Computed values

We ran EAM (force field) on Fe2Pt5Ni3 (space group P4/mmm) and found that its lowest optical phonon at the zone centre (negative if imaginary) is 41.50 cm⁻¹. When a Bi_As center in La2Pt3As (space group Fmmm) (1 in 6) is calculated with HSE06, the substitution energy is 1.48 eV. When the (11-20) surface of In4PAs3 (space group R-3m) (9.9 Å film) is calculated with HSE06, the calculated band gap is 0.00 eV. When Ge substituting for Pb (site 3 of 3) in Pb3Sn2S4Se (space group C2) (1 in 15) is calculated with HSE06, the calculated gap between filled and empty levels is 0.700 eV. When VNiGe (space group P2_1/m) is calculated with PBEsol, the elastic Debye temperature is 457.7 K. We ran PBEsol on the (110) Sc3Se2S2 surface (space group C2/m) (7.0 Å film) and found that its density of states within about 0.2 eV of the Fermi level is 0.331 states/eV per atom. When the (100) surface of MgYAl4 (space group Immm) (8.9 Å film) is calculated with PBEsol, the work function is 4.08 eV. We ran HSE06 on a neutral V_O center (site 2 of 3) in ZrTi2O6 (space group C2) (36-atom cell, from the pure elements) (remark: doubtful: it includes the strain energy of another functional's geometry) and found that its formation energy is 5.97 eV.